First-principles data

Task: estimate the r2SCAN+rVV10 result for the reaction O-H* + Ru(EtCp)(NC4H4) → O-Ru(NC4H4)* + EtCpH (Ru(EtCp)(NC4H4) = (ethylcyclopentadienyl)(pyrrolyl)ruthenium) on amorphous SiO2 with 4.1 OH per nm² (1.45 nm² cell) (remark: one patch of a glass that a learned potential made; the reference surface relaxed to a lower form; the slab has a lower form).
Answer: QTAIM charge of the reacting O atom at the transition state -1.56 e, QTAIM charge of the reacting H atom at the transition state 0.08 e and QTAIM charge of the reacting Ru atom at the transition state 0.83 e